Simulation summary

SiOCN glass (H atomic fraction 11%, model stoichiometry Si40O40N18C10H14), reaction Si-C + H2S → Si-SH + H-C of one molecule with one Si-C bond, for cleavage of one typical 1.86 Å bond between the Si under attack (bound to 2 O, 1 N, 1 C) and the departing C (bound to 2 H, 2 Si, at 109°, 110° and 112° to that bond)
functional: rev-vdW-DF2 on r2SCAN+rVV10 geometries
remark: not checked against measurements; the glass is a bond-switching model
energy of the molecular precursor state relative to the gas-phase molecule plus the empty glass: -0.63 eV

BPSG dielectric containing three boron and two phosphorus atoms per 14 silicon atoms (represented by Si28B6P4O75), reaction P-O + HBr → P-Br + H-O of one molecule with one P-O bond, one representative 1.56 Å P–O bond in a 138° P–O–Si linkage, with 4 O ligands on the attacked P and 1 P and 1 Si on the leaving O
functional: r2SCAN+rVV10
remark: not checked against measurements; the glass is a bond-switching model
energy of the molecular precursor state relative to the gas-phase molecule plus the empty glass: -0.54 eV